DFT results

Calculations on orthorhombic SnTi3 with r²SCAN, for the best-conducting or the mean polarisation (remark: above a zero of ε1 at 0.37 eV that is too damped to count) yield a lowest plasmon energy (best-conducting or mean polarization) of 17.33 eV.

Calculations on hexagonal scandium monotelluride [P63/mmc] with r²SCAN, for the best-conducting or the mean polarisation (remark: above a zero of ε1 at 2.05 eV that is too damped to count) yield a lowest plasmon energy (best-conducting or mean polarization) of 16.91 eV.

With r²SCAN, for the best-conducting or the mean polarisation, we obtain for triclinic lanthanum carbide LaC [P-1] (remark: above a zero of ε1 at 2.72 eV that is too damped to count) a lowest plasmon energy (best-conducting or mean polarization) of 12.54 eV.

Calculations on Cu6SnGe [Pmm2] with r²SCAN, for the best-conducting or the mean polarisation yield a lowest plasmon energy (best-conducting or mean polarization) of 15.59 eV.

With r²SCAN, for the best-conducting or the mean polarisation, we obtain for hexagonal praseodymium platinum antimonide PrPtSb [P63mc] (remark: above a zero of ε1 at 0.35 eV that is too damped to count) a lowest plasmon energy (best-conducting or mean polarization) of 13.65 eV.

Calculations on C11b Pd2Hf with r²SCAN, for the best-conducting or the mean polarisation (remark: above a zero of ε1 at 1.76 eV that is too damped to count) yield a lowest plasmon energy (best-conducting or mean polarization) of 11.04 eV.

With r²SCAN, for the best-conducting or the mean polarisation, we obtain for monoclinic scandium niobium oxide ScNb2O6 [P21/c] a lowest plasmon energy (best-conducting or mean polarization) of 1.61 eV.

Calculations on hexagonal LaPdSn intermetallic [P-62m] with r²SCAN, for the best-conducting or the mean polarisation (remark: above a zero of ε1 at 0.41 eV that is too damped to count) yield a lowest plasmon energy (best-conducting or mean polarization) of 12.95 eV.

Calculations on orthorhombic rhodium tin antimonide Rh2SnSb [Pmc21] with r²SCAN+rVV10, for the best-conducting or the mean polarisation (remark: above a zero of ε1 at 0.71 eV that is too damped to count) yield a lowest plasmon energy (best-conducting or mean polarization) of 17.89 eV.

With r²SCAN+rVV10, for the best-conducting or the mean polarisation, we obtain for cubic neodymium zinc telluride Nd4ZnTe3 [Pm-3m] (remark: above a zero of ε1 at 1.89 eV that is too damped to count) a lowest plasmon energy (best-conducting or mean polarization) of 14.50 eV.

With r²SCAN+rVV10, for the best-conducting or the mean polarisation, we obtain for tetragonal strontium lanthanum telluride Sr4LaTe5 [I4/m] (remark: above a zero of ε1 at 0.91 eV that is too damped to count) a lowest plasmon energy (best-conducting or mean polarization) of 10.27 eV.

Calculations on orthorhombic Ta3Al intermetallic [Cmcm] with r²SCAN, for the best-conducting or the mean polarisation (remark: above a zero of ε1 at 0.32 eV that is too damped to count) yield a lowest plasmon energy (best-conducting or mean polarization) of 20.80 eV.

Calculations on tetragonal Ta7Mo intermetallic [P4/mmm] with r²SCAN+rVV10, for the best-conducting or the mean polarisation (remark: above a zero of ε1 at 2.09 eV that is too damped to count) yield a lowest plasmon energy (best-conducting or mean polarization) of 22.60 eV.

Calculations on CrSi2-type niobium digermanide with r²SCAN, for the best-conducting or the mean polarisation (remark: above a zero of ε1 at 0.76 eV that is too damped to count) yield a lowest plasmon energy (best-conducting or mean polarization) of 19.34 eV.

With r²SCAN, for the best-conducting or the mean polarisation, we obtain for orthorhombic Sc11Mg9Rh4 intermetallic [Cmmm] a lowest plasmon energy (best-conducting or mean polarization) of 12.12 eV.

Calculations on rhombohedral Mg2Zn17 intermetallic [R-3m] with r²SCAN, for the best-conducting or the mean polarisation yield a lowest plasmon energy (best-conducting or mean polarization) of 12.04 eV.

With r²SCAN, for the best-conducting or the mean polarisation, we obtain for hexagonal AcHg2 intermetallic [P6/mmm] (remark: above a zero of ε1 at 2.47 eV that is too damped to count) a lowest plasmon energy (best-conducting or mean polarization) of 9.03 eV.

With r²SCAN, for the best-conducting or the mean polarisation, we obtain for rhombohedral zirconium nitride Zr3N2 [R-3c] (remark: above a zero of ε1 at 2.02 eV that is too damped to count) a lowest plasmon energy (best-conducting or mean polarization) of 13.64 eV.

With r²SCAN, for the best-conducting or the mean polarisation, we obtain for rhombohedral copper chromium titanium selenide Cu2Cr3TiSe8 [R-3m] (remark: above a zero of ε1 at 0.47 eV that is too damped to count) a lowest plasmon energy (best-conducting or mean polarization) of 19.30 eV.

With r²SCAN, for the best-conducting or the mean polarisation, we obtain for orthorhombic scandium hafnium nitride Sc2HfN3 [Immm] a lowest plasmon energy (best-conducting or mean polarization) of 2.11 eV.

Calculations on Pd3B [C2/m] with r²SCAN, for the best-conducting or the mean polarisation (remark: above a zero of ε1 at 3.75 eV that is too damped to count) yield a lowest plasmon energy (best-conducting or mean polarization) of 22.54 eV.

Calculations on HoNiSb2 [P4/nmm] with r²SCAN, for the best-conducting or the mean polarisation (remark: above a zero of ε1 at 2.19 eV that is too damped to count) yield a lowest plasmon energy (best-conducting or mean polarization) of 16.35 eV.

With r²SCAN, for the best-conducting or the mean polarisation, we obtain for Y5GaSn2 [I4/mcm] (remark: above a zero of ε1 at 0.80 eV that is too damped to count) a lowest plasmon energy (best-conducting or mean polarization) of 13.59 eV.

With r²SCAN, for the best-conducting or the mean polarisation, we obtain for Zr3S [P42/n] (remark: above a zero of ε1 at 1.24 eV that is too damped to count) a lowest plasmon energy (best-conducting or mean polarization) of 18.96 eV.